Within PBEsol on HSE06 geometries, an Al substitutional on La paired with a F substitutional on O in hexagonal La2O3 (charge 0, spin 1/2, on the O site with 6 La at a mean 2.73 Å, about C1 symmetry, nucleus: Al with 4 O at 1.79 to 1.81 Å, part of the defect, 3.95 Å from the atom with the most spin) (remark: the cell is far too small for this state; the isotropic part lacks core polarization) is found to have an isotropic component of the aluminum-27 hyperfine interaction of 15.3 MHz and an axial part b of the aluminum-27 hyperfine interaction (A∥ = A_iso + 2b) of 0.26 MHz. self-trapped holes (a peroxide at charge +2) in amorphous In-Ga-Zn oxide (In:Ga:Zn = 2:1:3) (Fermi level at the conduction band minimum, against the perfect film) was studied in DD-PBE0 (remark: a learned potential made the glass; not checked against measurements, and a related check on crystals missed), where its standard deviation of formation energies over sites, Fermi level at the valence band edge, charge state +2 equals 0.37 eV. Pt on Si's site in zinc-blende SiGe (F-43m) (an ordered alloy, charge +1, spin 1/2, about C3v symmetry, nucleus: Pt with 4 Ge at 2.42 to 2.43 Å, part of the defect and with the most spin) was studied in DD-PBE0 on HSE06 geometries (remark: transition-metal guests' couplings missed their lab check; sensitive to the k-mesh; the orbital term is left out, and may be large), where its axial hyperfine parameter b for platinum-195 (defined by A∥ = a + 2b) equals 225 MHz. H loss from Ta(CH3O)(NH3)* to give Ta(CH3O)(NH2)* and H* on the N-terminated (10-11) facet of epsilon-TaN was studied in rev-vdW-DF2 (remark: this method missed its lab check), where its energy barrier for the surface reaction from the adsorbed initial state equals 0.51 eV.